Computed values

* bare Mo(110), surface Mo atom (bonded to H and 10 Mo; level with the adsorbate-free surface's top heavy atom; one of 2 alike) beside reacted NiCp2 (split into C10H9Ni (on Mo) and H (on Mo)), coverage 0.89 per nm²: r²SCAN ΔSCF on r²SCAN+rVV10 geometries (remark: its lab check passed, but had no case like this; other products may be lower) core-level Mo 3d5/2 binding energy (from the Fermi level, calibrated to one measured line) 227.70 eV, core-level Mo 3d5/2 binding-energy shift (relative to the substrate's own line) -0.20 eV, initial-state part of the Mo 3d5/2 shift (relative to the substrate's own line) -0.13 eV, final-state (screening) part of the Mo 3d5/2 shift (relative to the substrate's own line) -0.07 eV